At the r2SCAN meta-GGA level, KTlCu2Cl4 (space group I222) shows a conduction-band effective mass of 4.83 m₀.

According to MS2, AlBNAs (space group R3m) has a conduction-band effective mass of 0.35 m₀.

According to DFT (PBEsol), CaB2SiS6 (space group P1, #1) has a conduction-band effective mass of 0.45 m₀.

At the r2SCAN meta-GGA level, MgBe7S5Se3 (space group P3m1) shows a conduction-band effective mass of 0.51 m₀.